PBEsol on r2SCAN geometries run on cobalt disilicide [Fm-3m], K_Si, chemical potentials bounded by the elemental phases or spontaneous vacancy formation, competing compounds not considered (remark: not checked against measurements) finished: heat of solution of bulk potassium at the Co-rich limit = 5.17 eV, heat of solution of bulk potassium at the Si-rich limit = 6.04 eV
PBEsol run on amorphous HfO2 surface with 6.7 OH groups per nm², band of the O-H stretch of hydrogen-bonded OH bonded to two Hf (one mode per cell) at the reacting site before the step O-H* + MoO2Cl2 → O-MoO2Cl* + HCl, A_cell = 1.2 nm² (remark: not checked against measurements; one small patch, and a learned potential made the glass) finished: surface-normal component of the infrared intensity per cell = 9.2 km/mol
HSE06 on r2SCAN geometries run on amorphous InGaO_x (In/Ga = 1/1), O atom (bonded to 2 In and 1 Ga; 3.55 Å from the defect) at an O vacancy with one H 4.3 Å away (charge -1; as H on metal; the missing O was bonded to 1 In and 2 Ga; the metals nearest to the vacant site are Ga at 1.6 Å, Ga at 1.7 Å, In at 1.8 Å, Ga at 2.7 Å and Ga at 4.2 Å) (remark: such values missed their lab check; a learned potential made the glass; metals trap two of the electrons, and in HSE06 such forms are almost never as stable as charge +1) finished: C_Q (e²qQ/h) of ¹⁷O = 5.07 MHz
rev-vdW-DF2//r2SCAN+rVV10 run on α-cristobalite SiO2(101) with a single-silanol surface concentration of 4.9 × 10¹⁴ cm⁻², reaction In-O-H* + SiCl4 → In-O-SiCl3* + HCl (next cycle's ligand exchange; following O-H* + InMe3 → O-InMe2* + CH4 and then O-InMe2* + H2O → O-InMe(OH)* + CH4 and then O-InMe(OH)* + H2O → O-In(OH)2* + CH4; the grafted In is bonded to one O and one OH of the surface), lateral cell size 1.63 nm² (remark: not checked against measurements; the starting surface has a lower form) finished: energy of adsorption of the unreacted species (exothermic taken as negative) = -0.45 eV, reaction energy at the best site found, after byproduct desorption and relative to the separated reactants = -0.57 eV
PBEsol on HSE06 geometries run on HZO [Pc], W_Hf-Al_Zr pair, polar orthorhombic phase, Hf and Zr in alternate (001) planes, charge -3, spin 1, about C1 symmetry, nucleus: W with 6 O at 2.09 to 2.26 Å and 1 Zr at 2.77 Å, part of the defect and with the most spin finished: atomic spin population (Voronoi partitioning) = 1.383 electrons
HSE06 run on BN [F-43m], B on N's site, charge +1, spin 1/2, about Cs symmetry, nucleus: B with 3 N at 1.52 to 1.54 Å and 1 B at 1.73 Å, 1.73 Å from the atom with the most spin (remark: the ground state is unsure; in a test radical the isotropic part was over 25% off the all-electron value) finished: isotropic ¹¹B hyperfine coupling constant = 56.3 MHz, A_dip(¹¹B) (A∥ = A_iso + 2A_dip) = 23.2 MHz
HISS run on wurtzite gallium nitride, V_Ga-In_Ga pair, net spin moment: 3 μB for charge 0, 2 μB for charge -1 (remark: the spin is unsure; such values missed their lab check) finished: photon energy of vertical emission on electron capture at charge 0, if radiative = 1.53 eV, Franck-Condon photoionization energy for electron release from charge -1 = 2.96 eV, vertical emission energy for recombination of a valence band hole with the defect in charge state -1 = 1.10 eV, vertical photoionization energy for hole emission from charge state 0 = 2.53 eV
ωB97M-V/SMD//B3LYP-D4 run on the second intermediate in the aqueous cleavage of the Si-Si bond of Si(NH2)3-SiH3 (a cluster model of silicon-rich nitride) by HF2⁻, 3 further explicit waters, etchant at 1 mol/L, associative path; at this point: adduct finished: Si–Si(leaving group) Wiberg bond index = 0.78, IAO charge on the central Si atom = 1.52 e, partial charge on the leaving silicon from intrinsic atomic orbital analysis = 0.17 e
r2SCAN run on wurtzite ZnO [P63mc], Tc on Zn's site, net spin 3 μB at charge +2 and 4 μB at charge +1, in a metastable form at charge +2 finished: ΔQ (+2/+1) = 3.09 amu^½ Å, largest shift in atomic position between the relaxed +2 and +1 charge states = 0.23 Å
r2SCAN run on orthorhombic Pca2_1 Hf0.5Zr0.5O2 with Gd and Ti on 6.25% and 3.12% of the cation sites and compensating V_O on 1.56% of the O sites, fully relaxed (zero stress), one Zr15Hf14Gd2TiO63 SQS realization, single ferroelectric domain, Voigt axes 1 ∥ long lattice vector and 3 ∥ P counted from fluorite (remark: not checked against measurements) finished: stiffness coefficient C11 = 323 GPa, stiffness coefficient C22 = 380 GPa, stiffness coefficient C33 = 382 GPa, stiffness coefficient C23 = 125 GPa, stiffness coefficient C13 = 100 GPa, stiffness coefficient C12 = 127 GPa
r2SCAN+rVV10//rev-vdW-DF2 run on SiHSiH* dissociation to 2 SiH* on Rh(100) (remark: the same calculation in rev-vdW-DF2 missed its lab check; an adsorbate has partly split) finished: forward activation barrier from the adsorbed reactant = 1.25 eV
r2SCAN+rVV10 run on clean In0.5Ga0.5As(110), etch step *AsH + HF(g) → F (on 1 In) + *AsH-H (HF splitting its H-F bond; once the site has reacted with 1 HF), 1.46 nm² slab model (remark: the alloy is an ordered stand-in; the saddle covers only a later part of the step) finished: Δμ_z per cell (TS − initial surface, z pointing out of the surface) = 0.00 e Å
DD-r2SCAN run on 4H-SiC [P63mc], C on Si's site next to interstitial C, in its lowest form at each charge (remark: the spin is unsure; not checked against measurements) finished: Ω_rel at q = 0 = 1.4 Å^3, slope of the defect formation energy versus biaxial strain in the (001) plane (tensile positive) for charge state 0 = -13 meV/%, dE_f/dε for uniaxial stress ∥ [100] (ε > 0 in tension, q = 0, min. over orientations) = -79 meV/%, rate of change of the formation energy with uniaxial-stress tensile strain along [100], q = 0, highest value over orientations = 142 meV/%
LAK on r2SCAN geometries run on amorphous In-Ga-Zn-O (In:Ga:Zn = 3:2:1), O atom (neighbours Ga at 1.82 Å (which has 3 O), In at 2.15 Å (5 O), In at 2.20 Å (6 O); 3.65 Å from the defect) at an O vacancy holding one H (charge 0; as H on metal; the missing O was bonded to 1 In, 1 Ga and 2 Zn; nearest metals Zn at 1.9 Å, Ga at 1.9 Å, Zn at 2.4 Å, In at 2.4 Å and Ga at 2.6 Å) (remark: not checked against measurements; a learned potential made the glass; this form is never the stable one in HSE06) finished: oxygen-17 isotropic hyperfine coupling (HFC) = -30.0 MHz, smallest-magnitude ¹⁷O A-tensor principal component = -17.7 MHz, intermediate-magnitude principal value of the ¹⁷O hyperfine tensor = -17.9 MHz, largest-magnitude principal value of the ¹⁷O hyperfine tensor = -54.5 MHz
r2SCAN run on titanium monosilicide [Pnma], K in solid solution, chemical potentials bounded by the elemental phases or spontaneous vacancy formation, competing compounds not considered (remark: this method missed its lab check; this route is in doubt) finished: equilibrium E_a for Si-vacancy-assisted diffusion from the ground-state site, Ti-rich = 1.96 eV, activation energy for Si-vacancy-mediated diffusion at equilibrium under Si-rich conditions, referenced to the most stable site = 5.82 eV
HSE06 ΔSCF on r2SCAN+rVV10 geometries run on hydroxylated α-Al2O3(0001) substrate with 5.1 × 10¹⁴ terminal and 5.1 × 10¹⁴ bridging OH groups per cm², O atom (bonded to C, and to Al of the surface) of intact adsorbed acetic acid, adsorbate coverage of 0.73 per nm² (remark: not checked against measurements; a bond of the surface opens) finished: O 1s BE shift (reference: O attached to C in AcOH vapor) = 1.18 eV